Computed values

[optB88-vdW//r2SCAN+rVV10] TiN(111) capped by 1 ML O in the next-layer N positions, with one in three O bearing H, reaction O-H* + CoCp(CO)2 → O-Co(CO)2* + CpH (CoCp(CO)2 = dicarbonyl(cyclopentadienyl)cobalt), in-plane cell area 0.93 nm² (remark: r2SCAN+rVV10 missed its lab check on barriers; a structure isn't fully relaxed; an approximate top, which may be no true saddle; its electronic state is in doubt; the path was followed in a higher electronic state): activation barrier (from the adsorbed state) = 1.14 eV, transition-state energy (relative to the separated reactants) = 0.11 eV
[ωB97M-V//r2SCAN+rVV10] hydroxylated hexagonal La2O3(0001), with 10.0 OH per nm², reaction O-H* + MoO2Cl2 → O-MoOCl2(OH)*, 1.20 nm² cell (remark: r2SCAN+rVV10 missed its lab check on barriers; a higher saddle may lie on the way; includes a surface proton's move; other bonds change too; the saddle may be that of another motion; the slab has a lower form; the surface has many forms, and lower ones may exist): activation barrier (from the adsorbed state) = 0.90 eV
[r2SCAN+rVV10] clean (110) surface of tungsten, reaction C8H18O3P* + H2 → OctPO3H2 + H* at a full inhibitor layer of octylphosphonic acid (bound by OctPO3H2 → PC8H18O3* + ½ H2; 5.4 per nm²), in-plane cell area 1.48 nm² (remark: this method missed its lab check on layers' densities and losses): activation barrier (from the adsorbed state) = 1.14 eV, transition-state energy (relative to the separated reactants) = 0.89 eV, reaction energy (from the separated reactants to the adsorbed products) = 0.87 eV, reaction energy (from the separated reactants to the separated products) = 2.89 eV, desorption energy of the gaseous product = 2.02 eV
[r2SCAN+rVV10] hydroxylated monoclinic ZrO2(-111), with 4.5 bridging OH per nm², carrying the product of Ru(dmbd)(CO)3 → Ru(dmbd)(CO)2* + CO, reaction Ru(dmbd)(CO)2* + H2 → Ru(dmbd)(CO)(H2)* + CO, 1.33 nm² cell (remark: not checked against measurements): activation barrier (from the adsorbed state) = 1.81 eV, transition-state energy (relative to the separated reactants) = 1.61 eV, reaction energy (from the separated reactants to the adsorbed products) = 1.23 eV, reaction energy (from the separated reactants to the separated products) = 1.37 eV, desorption energy of the gaseous product = 0.14 eV
[HSE06-D3(BJ)//r2SCAN+rVV10] Si0.5Ge0.5(100)-(2×1), with one H on each dimer atom, reaction Ge-H* + MoF6 → Ge-F* + MoHF5, 1.22 nm² cell (remark: r2SCAN+rVV10 missed its lab check on barriers; a higher saddle may lie on the way; an electron probably moves on adsorption; its electronic state is in doubt; one random arrangement of the alloy; the path was followed in a higher electronic state): activation barrier (from the adsorbed state) = 0.94 eV
[HSE06-D3(BJ)//r2SCAN+rVV10] native cobalt oxide, modelled as wurtzite CoO(0001) with 5.7 bridging OH/nm², reaction Ru(cymene)(chd) → Ru(cymene)* + chd (Ru(cymene)(chd) = (1,3-cyclohexadiene)(p-cymene)ruthenium), in-plane cell area 1.40 nm² (remark: r2SCAN+rVV10 missed its lab check on barriers; a higher saddle may lie on the way; a lower path may exist; the saddle covers only part of the step): activation barrier (from the adsorbed state) = 2.24 eV, transition-state energy (relative to the separated reactants) = 1.02 eV
[rev-vdW-DF2//r2SCAN+rVV10] methylated amorphous SiO2 (a model of SiOCH), with 2.8 Si-CH3 and 1.4 OH per nm², carrying the product of O-H* + Mo(cht)(CO)3 → O-Mo(CO)3(cht·H)*, reaction Mo(CO)3(cht·H)* + H2 → Mo(CO)2(cht·H)(H2)* + CO, in-plane cell area 1.45 nm² (remark: not checked against measurements; an unconfirmed saddle; one patch of a glass that a learned potential made; the ligand could probably leave far faster unaided; the precursor's own reaction is doubtful; the slab may have a lower form): activation barrier (from the adsorbed state) = 0.94 eV, transition-state energy (relative to the separated reactants) = 0.86 eV
[optB88-vdW//r2SCAN+rVV10] β-Si3N4(0001) with Si-H and NH surface densities of 6.0 and 6.0 nm⁻², reaction Si-H* + Hf(NMe2)4 → Si-NMe2* + HfH(NMe2)3 (Hf(NMe2)4 = tetrakis(dimethylamido)hafnium), in-plane cell area 1.50 nm² (remark: r2SCAN+rVV10 missed its lab check on barriers): activation barrier (from the adsorbed state) = 1.35 eV, transition-state energy (relative to the separated reactants) = 0.39 eV